DFT results

wurtzite GaN with 8.33% Be and 8.33% Ti on the cation sublattice (stress-free, one quasi-random Ga40Be4Ti4N48 cell, single domain) was studied in DFT (r2SCAN) (remark: not checked against measurements), where its piezoelectric constant e33 equals 0.70 C/m², its piezoelectric constant e31 equals -0.31 C/m², its piezoelectric constant e15 equals -0.19 C/m² and its piezoelectric constant e31,f of a clamped film equals -0.51 C/m².
polar orthorhombic (Pca21) ZrO2 with La on 6.25% of the cation sites, Al on 6.25% of the cation sites and compensating vacancies on 3.12% of the O sites (stress-free, one quasi-random Zr28La2Al2O62 cell, single domain, axis 1 the long one and 3 along the polarization as counted from fluorite) was studied in hybrid DFT (HSE06) (remark: not checked against measurements; the polar phase is strongly distorted), where its piezoelectric constant e33 equals -1.15 C/m², its piezoelectric constant e31 equals 0.34 C/m², its piezoelectric constant e32 equals -2.66 C/m², its piezoelectric constant e15 equals 0.00 C/m² and its piezoelectric constant e24 equals 1.01 C/m².
orthorhombic Pca2₁ ZrO2 ((101) film at -3% biaxial strain, single domain, axis 1 the long one and 3 along the polarization as counted from fluorite) was studied in DFT (r2SCAN) (remark: not checked against measurements), where its piezoelectric constant e33 equals -2.10 C/m², its piezoelectric constant e31 equals -1.80 C/m², its piezoelectric constant e32 equals -2.75 C/m², its piezoelectric constant e15 equals -0.30 C/m² and its piezoelectric constant e24 equals 0.71 C/m².
wurtzite AlN with Y on 8.33% of the cation sites, with the dopants confined to every second basal plane (stress-free, Al44Y4N48 cell, single domain) was studied in DFT (PBEsol) (remark: not checked against measurements), where its piezoelectric constant e33 equals 1.69 C/m², its piezoelectric constant e31 equals -0.66 C/m², its piezoelectric constant e15 equals -0.38 C/m² and its piezoelectric constant e31,f of a clamped film equals -1.27 C/m².
Within r²SCAN+rVV10, Be/O co-substituted wurtzite Al0.67Sc0.33N (2.08% of cation sites Be, 2.08% of anion sites O) (stress-free, one quasi-random Al31Sc16BeN47O cell, single domain) (remark: not checked against measurements) is found to have a piezoelectric constant e33 of 2.58 C/m², a piezoelectric constant e31 of -0.70 C/m², a piezoelectric constant e15 of -0.22 C/m² and a piezoelectric constant e31,f of a clamped film of -2.32 C/m².
Pca2₁ ZrO2 with 6.25% Sr on cation sites, compensated by vacancies on 3.12% of O sites ((111) film at -2% biaxial strain, one quasi-random Zr30Sr2O62 cell, single domain, axis 1 the long one and 3 along the polarization as counted from fluorite) was studied in DFT (LDA) (remark: not checked against measurements; the polar phase is strongly distorted; functionals disagree widely), where its piezoelectric constant e33 equals -0.71 C/m².
wurtzite ZnO with 16.7% Li and 16.7% Y on the cation sublattice (stress-free, one quasi-random Zn32Li8Y8O48 cell, single domain) was studied in DFT (LDA) (remark: not checked against measurements), where its piezoelectric constant e33 equals 1.60 C/m², its piezoelectric constant e31 equals -0.54 C/m², its piezoelectric constant e15 equals -0.45 C/m² and its piezoelectric constant e31,f of a clamped film equals -1.44 C/m².
wurtzite AlN containing 16.7 at.% gadolinium relative to total cations ((0001) film at +1% biaxial strain, one quasi-random Al40Gd8N48 cell, single domain) was studied in DFT (r2SCAN) (remark: not checked against measurements), where its piezoelectric constant e33 equals 1.73 C/m², its piezoelectric constant e31 equals -0.61 C/m², its piezoelectric constant e15 equals -0.32 C/m² and its piezoelectric constant e31,f of a clamped film equals -1.28 C/m².
wurtzite AlN with 16.7% Ca and 16.7% Hf on the cation sublattice ((0001) film at -2% biaxial strain, one quasi-random Al32Ca8Hf8N48 cell, single domain) was studied in DFT (LDA) (remark: not checked against measurements), where its piezoelectric constant e33 equals 1.47 C/m², its piezoelectric constant e31 equals -0.85 C/m², its piezoelectric constant e15 equals -0.51 C/m² and its piezoelectric constant e31,f of a clamped film equals -1.58 C/m².
polar orthorhombic (Pca21) ZrO2 with Ce on 6.25% of the cation sites ((001) film at -3% biaxial strain, one quasi-random Zr30Ce2O64 cell, single domain, axis 1 the long one and 3 along the polarization as counted from fluorite) was studied in DFT (r2SCAN) (remark: not checked against measurements; functionals disagree widely), where its piezoelectric constant e33 equals -0.47 C/m².
wurtzite Al0.75Sc0.25N containing 16.7 at.% yttrium relative to total cations (stress-free, one quasi-random Al28Sc12Y8N48 cell, single domain) was studied in DFT (r2SCAN) (remark: not checked against measurements), where its piezoelectric constant e33 equals 2.45 C/m², its piezoelectric constant e31 equals -0.74 C/m², its piezoelectric constant e15 equals -0.29 C/m² and its piezoelectric constant e31,f of a clamped film equals -2.31 C/m².
Pca2₁ HfO2 with 6.25% Sc on cation sites, compensated by vacancies on 1.56% of O sites ((001) film at +2% biaxial strain, one quasi-random Hf30Sc2O63 cell, single domain, axis 1 the long one and 3 along the polarization as counted from fluorite) was studied in DFT (r2SCAN) (remark: not checked against measurements), where its piezoelectric constant e33 equals -1.90 C/m², its piezoelectric constant e31 equals -3.22 C/m², its piezoelectric constant e32 equals -1.79 C/m², its piezoelectric constant e15 equals -0.63 C/m² and its piezoelectric constant e24 equals 0.36 C/m².
Within r²SCAN+rVV10, wurtzite AlN with 25% Be and 25% Sn on the cation sublattice (stress-free, one quasi-random Al24Be12Sn12N48 cell, single domain) (remark: not checked against measurements) is found to have a piezoelectric constant e33 of 1.62 C/m², a piezoelectric constant e31 of -0.55 C/m², a piezoelectric constant e15 of -0.23 C/m² and a piezoelectric constant e31,f of a clamped film of -1.08 C/m².
wurtzite Al0.83Sc0.17N containing 4.17 at.% gadolinium relative to total cations (stress-free, one quasi-random Al38Sc8Gd2N48 cell, single domain) was studied in hybrid DFT (HSE06) (remark: not checked against measurements), where its piezoelectric constant e33 equals 1.93 C/m², its piezoelectric constant e31 equals -0.67 C/m², its piezoelectric constant e15 equals -0.32 C/m² and its piezoelectric constant e31,f of a clamped film equals -1.55 C/m².
Within DFT (r2SCAN), wurtzite AlN with 8.33% Ca and 8.33% Zr on the cation sublattice ((0001) film at +3% biaxial strain, one quasi-random Al40Ca4Zr4N48 cell, single domain) (remark: not checked against measurements) is found to have a piezoelectric constant e33 of 2.42 C/m², a piezoelectric constant e31 of -0.45 C/m², a piezoelectric constant e15 of -0.13 C/m² and a piezoelectric constant e31,f of a clamped film of -1.62 C/m².
wurtzite AlN ((0001) film at +2% biaxial strain, single domain) was studied in DFT (PBEsol) (remark: not checked against measurements), where its piezoelectric constant e33 equals 2.00 C/m², its piezoelectric constant e31 equals -0.54 C/m², its piezoelectric constant e15 equals -0.21 C/m² and its piezoelectric constant e31,f of a clamped film equals -1.25 C/m².
Within DFT (r2SCAN), wurtzite Al0.67Sc0.33N with 4.17% Ca and 4.17% Si on the cation sublattice (stress-free, one quasi-random Al28Sc16Si2Ca2N48 cell, single domain) (remark: not checked against measurements) is found to have a piezoelectric constant e33 of 2.29 C/m², a piezoelectric constant e31 of -0.63 C/m², a piezoelectric constant e15 of -0.27 C/m² and a piezoelectric constant e31,f of a clamped film of -2.03 C/m².
wurtzite AlN with Sc on 41.7% of the cation sites, with the dopants confined to every second basal plane (stress-free, Al28Sc20N48 cell, single domain) was studied in DFT (LDA), where its piezoelectric constant e33 equals 2.30 C/m², its piezoelectric constant e31 equals -0.66 C/m², its piezoelectric constant e15 equals -0.31 C/m² and its piezoelectric constant e31,f of a clamped film equals -2.34 C/m².
polar orthorhombic Hf0.5Zr0.5O2 with Ce substituting for 6.25% of the cations ((001) film at -1% biaxial strain, one quasi-random Hf15Zr15Ce2O64 cell, single domain, axis 1 the long one and 3 along the polarization as counted from fluorite) was studied in DFT (r2SCAN) (remark: not checked against measurements), where its piezoelectric constant e33 equals -1.11 C/m², its piezoelectric constant e31 equals -1.34 C/m², its piezoelectric constant e32 equals -1.61 C/m², its piezoelectric constant e15 equals -0.14 C/m² and its piezoelectric constant e24 equals 0.75 C/m².
wurtzite Al0.67Sc0.33N containing 12.5 at.% indium relative to total cations (stress-free, one quasi-random Al26Sc16In6N48 cell, single domain) was studied in hybrid DFT (HSE06) (remark: not checked against measurements), where its piezoelectric constant e33 equals 2.31 C/m², its piezoelectric constant e31 equals -0.68 C/m², its piezoelectric constant e15 equals -0.26 C/m² and its piezoelectric constant e31,f of a clamped film equals -2.08 C/m².
Within DFT (r2SCAN), wurtzite AlN containing 4.17 at.% erbium relative to total cations (stress-free, one quasi-random Al46Er2N48 cell, single domain) (remark: not checked against measurements) is found to have a piezoelectric constant e33 of 1.53 C/m², a piezoelectric constant e31 of -0.60 C/m², a piezoelectric constant e15 of -0.32 C/m² and a piezoelectric constant e31,f of a clamped film of -1.07 C/m².
wurtzite ZnO with 8.33% Na and 8.33% Al on the cation sublattice (stress-free, one quasi-random Zn40Na4Al4O48 cell, single domain) was studied in r²SCAN+rVV10 (remark: not checked against measurements), where its piezoelectric constant e33 equals 1.33 C/m², its piezoelectric constant e31 equals -0.58 C/m², its piezoelectric constant e15 equals -0.49 C/m² and its piezoelectric constant e31,f of a clamped film equals -1.32 C/m².
Within DFT (r2SCAN), wurtzite Al0.75Sc0.25N:Hf with 6.25% cation-site substitution and 2.08% of cation sites vacant for charge compensation (stress-free, one quasi-random Al32Sc12Hf3N48 cell, single domain) (remark: not checked against measurements) is found to have a piezoelectric constant e33 of 2.66 C/m², a piezoelectric constant e31 of -0.65 C/m², a piezoelectric constant e15 of -0.20 C/m² and a piezoelectric constant e31,f of a clamped film of -2.16 C/m².
Pca2₁ ZrO2 with 6.25% Sc on cation sites, compensated by vacancies on 1.56% of O sites ((001) film at -2% biaxial strain, one quasi-random Zr30Sc2O63 cell, single domain, axis 1 the long one and 3 along the polarization as counted from fluorite) was studied in DFT (r2SCAN) (remark: not checked against measurements; functionals disagree widely), where its piezoelectric constant e33 equals -0.55 C/m².
wurtzite AlN containing 8.33 at.% indium relative to total cations ((0001) film at -3% biaxial strain, one quasi-random Al44In4N48 cell, single domain) was studied in DFT (PBEsol) (remark: not checked against measurements), where its piezoelectric constant e33 equals 1.01 C/m², its piezoelectric constant e31 equals -0.79 C/m², its piezoelectric constant e15 equals -0.57 C/m² and its piezoelectric constant e31,f of a clamped film equals -1.06 C/m².
wurtzite GaN with Sc on 8.33% of the cation sites ((0001) film at -3% biaxial strain, one quasi-random Ga44Sc4N48 cell, single domain) was studied in DFT (PBEsol) (remark: not checked against measurements), where its piezoelectric constant e33 equals 0.47 C/m², its piezoelectric constant e31 equals -0.68 C/m², its piezoelectric constant e15 equals -0.46 C/m² and its piezoelectric constant e31,f of a clamped film equals -0.82 C/m².
Within DFT (r2SCAN), wurtzite AlN containing 6.25 at.% boron relative to total cations (stress-free, one quasi-random Al45B3N48 cell, single domain) (remark: not checked against measurements) is found to have a piezoelectric constant e33 of 1.38 C/m², a piezoelectric constant e31 of -0.53 C/m², a piezoelectric constant e15 of -0.24 C/m² and a piezoelectric constant e31,f of a clamped film of -0.91 C/m².
Within DFT (PBEsol), Pca2₁ ZrO2 with 6.25% Gd on cation sites, compensated by vacancies on 1.56% of O sites (stress-free, one quasi-random Zr30Gd2O63 cell, single domain, axis 1 the long one and 3 along the polarization as counted from fluorite) (remark: not checked against measurements) is found to have a piezoelectric constant e33 of -1.13 C/m², a piezoelectric constant e31 of -0.69 C/m², a piezoelectric constant e32 of -1.52 C/m², a piezoelectric constant e15 of -0.05 C/m² and a piezoelectric constant e24 of 0.87 C/m².
Within hybrid DFT (HSE06), polar orthorhombic (Pca21) ZrO2 with Bi on 12.5% of the cation sites and compensating vacancies on 3.12% of the O sites (stress-free, one quasi-random Zr28Bi4O62 cell, single domain, axis 1 the long one and 3 along the polarization as counted from fluorite) (remark: not checked against measurements) is found to have a piezoelectric constant e33 of -1.54 C/m², a piezoelectric constant e31 of -2.17 C/m², a piezoelectric constant e32 of -1.83 C/m², a piezoelectric constant e15 of -0.46 C/m² and a piezoelectric constant e24 of 0.56 C/m².
wurtzite-type ZnO ((0001) film at -3% biaxial strain, single domain) was studied in r²SCAN+rVV10 (remark: not checked against measurements), where its piezoelectric constant e33 equals 1.00 C/m², its piezoelectric constant e31 equals -0.86 C/m², its piezoelectric constant e15 equals -0.67 C/m² and its piezoelectric constant e31,f of a clamped film equals -1.32 C/m².
wurtzite GaN with Sc on 33.3% of the cation sites (stress-free, one quasi-random Ga32Sc16N48 cell, single domain) was studied in r²SCAN+rVV10 (remark: not checked against measurements), where its piezoelectric constant e33 equals 1.75 C/m², its piezoelectric constant e31 equals -0.56 C/m², its piezoelectric constant e15 equals -0.26 C/m² and its piezoelectric constant e31,f of a clamped film equals -1.50 C/m².
wurtzite GaN with 16.7% Ca and 16.7% Hf on the cation sublattice ((0001) film at +2% biaxial strain, one quasi-random Ga32Ca8Hf8N48 cell, single domain) was studied in r²SCAN+rVV10 (remark: not checked against measurements), where its piezoelectric constant e33 equals 1.90 C/m², its piezoelectric constant e31 equals -0.38 C/m², its piezoelectric constant e15 equals -0.17 C/m² and its piezoelectric constant e31,f of a clamped film equals -1.41 C/m².